[HSE06 on r2SCAN+rVV10 geometries] rhombohedral-stacked MoSe₂ bilayer in the AbA BcB configuration, in-plane lattice strained +2% along both axes, site letters run upward, cations lowercase and anions uppercase (remark: not checked against measurements): energy difference between the two topmost valence bands at K = 58 meV, average electrostatic potential at the top-layer atoms relative to the bottom-layer atoms = -51.8 mV
[rev-vdW-DF2 with spin-orbit coupling] rhombohedral-stacked WSe₂ bilayer in the AbA BcB configuration, in-plane lattice strained +2% along both axes, site letters run upward, cations lowercase and anions uppercase (remark: not checked against measurements): energy difference between the two topmost valence bands at K = 70 meV, average electrostatic potential at the top-layer atoms relative to the bottom-layer atoms = -58.9 mV
[HSE06 on r2SCAN+rVV10 geometries] rhombohedral-stacked WS₂ bilayer in the AbA BcB configuration, in-plane lattice strained -2% along both axes, site letters run upward, cations lowercase and anions uppercase (remark: not checked against measurements): energy difference between the two topmost valence bands at K = 47 meV, average electrostatic potential at the top-layer atoms relative to the bottom-layer atoms = -41.1 mV